DFT results

When the Co(i) defect in corundum (Al2O3) (charge +2, spin 3/2, about Ci symmetry, nucleus: Co with 6 O at 1.98 to 1.99 Å and 2 Al at 2.25 Å, part of the defect and with the most spin) is calculated with HSE06 (remark: transition-metal guests' couplings missed their lab check; the orbital term is left out, and may be large), the isotropic hyperfine coupling constant of ⁵⁹Co is -166 MHz and the anisotropic ⁵⁹Co hyperfine parameter b (A∥ = a + 2b) is -44.0 MHz.